Computed values

- Ba5SnS6 [C2/m]: r²SCAN+rVV10 VB1–VB2 splitting 0.67 eV
- YCuSe2 [P21/c]: r²SCAN VB1–VB2 splitting 0.00 eV